DFT results

amorphous InGaZnO₄ cooled from the melt at 3 K/ps, O atom (neighbours Ga at 1.93 Å (which has 4 O), In at 2.11 Å (5 O), In at 2.20 Å (5 O)), quenched structure 6, no defects, broadening of 1 eV, energy axis shifted so the ZnO peak matches experiment | r²SCAN with half a core hole (remark: not checked against measurements; a learned potential made the glass) | peak cross-section of the O K-edge absorption (1st of 5 peaks) 0.81 Mb | peak cross-section of the O K-edge absorption (2nd of 5 peaks) 0.72 Mb | peak cross-section of the O K-edge absorption (3rd of 5 peaks) 0.95 Mb | peak cross-section of the O K-edge absorption (4th of 5 peaks) 0.97 Mb | peak cross-section of the O K-edge absorption (5th of 5 peaks) 0.45 Mb
amorphous In-Ga oxide (In:Ga = 1:2), O atom (neighbours Ga at 1.91 Å (which has 5 O), Ga at 1.93 Å (4 O), In at 2.21 Å (6 O), In at 2.35 Å (5 O); 2.06 Å from the defect) at an O vacancy (charge +2; the missing O was bonded to 1 In and 2 Ga; nearest metals In at 1.9 Å, Ga at 2.0 Å, Ga at 2.1 Å, In at 3.3 Å and In at 3.4 Å), 1 eV broadening, energy scale calibrated to ZnO's measured peak | LAK with a full core hole on r²SCAN geometries (remark: not checked against measurements; a learned potential made the glass; includes a lasting rearrangement of the glass) | peak cross-section of the O K-edge absorption (1st of 2 peaks) 1.28 Mb | peak cross-section of the O K-edge absorption (2nd of 2 peaks) 0.81 Mb
amorphous In-Zn oxide (In:Zn = 5:1), O atom (neighbours In at 2.10 Å (which has 5 O), In at 2.14 Å (5 O), In at 2.19 Å (5 O); 3.18 Å from the defect) at an O vacancy (charge +2; the missing O was bonded to 3 In; nearest metals In at 2.3 Å, In at 2.5 Å, In at 3.2 Å, In at 3.6 Å and In at 3.7 Å), 1 eV broadening, energy scale calibrated to ZnO's measured peak | LAK with a full core hole on r²SCAN geometries (remark: not checked against measurements; a learned potential made the glass; includes a lasting rearrangement of the glass) | peak cross-section of the O K-edge absorption (7th of 7 peaks) 0.41 Mb
amorphous In-Ga-Zn oxide (In:Ga:Zn = 5:1:3), O atom (neighbours Ga at 1.80 Å (which has 4 O), In at 2.18 Å (6 O), In at 2.19 Å (6 O)), defect-free, quenched sample 6, 1 eV broadening, energy scale calibrated to ZnO's measured peak | LAK with a full core hole on r²SCAN geometries (remark: not checked against measurements; a learned potential made the glass) | peak cross-section of the O K-edge absorption (1st of 3 peaks) 1.18 Mb | peak cross-section of the O K-edge absorption (2nd of 3 peaks) 0.70 Mb | peak cross-section of the O K-edge absorption (3rd of 3 peaks) 0.33 Mb
In-Zn-O in the amorphous phase (In:Zn at. ratio 2:1), O atom (neighbours In at 2.05 Å (which has 6 O), In at 2.09 Å (5 O), In at 2.13 Å (6 O), In at 2.45 Å (6 O)), quenched structure 3, no defects, broadening of 1 eV, energy axis shifted so the ZnO peak matches experiment | r²SCAN with a full core hole (remark: not checked against measurements; a learned potential made the glass) | peak cross-section of the O K-edge absorption (1st of 4 peaks) 1.02 Mb | peak cross-section of the O K-edge absorption (2nd of 4 peaks) 0.76 Mb | peak cross-section of the O K-edge absorption (3rd of 4 peaks) 0.90 Mb | peak cross-section of the O K-edge absorption (4th of 4 peaks) 0.35 Mb
amorphous In-Ga oxide (In:Ga = 1:5), O atom (neighbours Ga at 1.84 Å (which has 4 O), Ga at 1.84 Å (4 O), Ga at 1.96 Å (5 O); 2.37 Å from the defect) at an O vacancy (charge +2; the missing O was bonded to 3 Ga; nearest metals Ga at 2.1 Å, Ga at 2.3 Å, Ga at 2.7 Å, Ga at 2.7 Å and Ga at 3.8 Å), 1 eV broadening, energy scale calibrated to ZnO's measured peak | r²SCAN with a full core hole (remark: not checked against measurements; a learned potential made the glass) | peak cross-section of the O K-edge absorption (1st of 2 peaks) 1.29 Mb | peak cross-section of the O K-edge absorption (2nd of 2 peaks) 0.68 Mb
amorphous InGaZnO_x (In/Ga/Zn molar ratio 3/2/1), O atom (of a hydroxyl; neighbours Ga at 2.04 Å (which has 5 O), Zn at 2.19 Å (5 O), In at 2.21 Å (7 O); H at 0.974 Å; 0.97 Å from the defect) at interstitial H (charge +1; as a hydroxyl; nearest metals Zn at 2.3 Å, Ga at 2.4 Å, In at 2.6 Å, Ga at 3.0 Å and In at 3.0 Å), 1 eV broadening applied, energy calibrant: measured ZnO peak | r²SCAN with half a core hole (remark: not checked against measurements; a learned potential made the glass) | peak cross-section of the O K-edge absorption (1st of 3 peaks) 1.07 Mb | peak cross-section of the O K-edge absorption (2nd of 3 peaks) 1.38 Mb | peak cross-section of the O K-edge absorption (3rd of 3 peaks) 0.77 Mb
Ga-Zn-O in the amorphous phase (Ga:Zn at. ratio 5:1), O atom (neighbours Ga at 1.89 Å (which has 4 O), Ga at 1.90 Å (4 O), Ga at 1.96 Å (4 O)), quenched structure 4, no defects, broadening of 1 eV, energy axis shifted so the ZnO peak matches experiment | r²SCAN with a full core hole (remark: not checked against measurements; a learned potential made the glass) | peak cross-section of the O K-edge absorption (1st of 2 peaks) 1.45 Mb | peak cross-section of the O K-edge absorption (2nd of 2 peaks) 0.67 Mb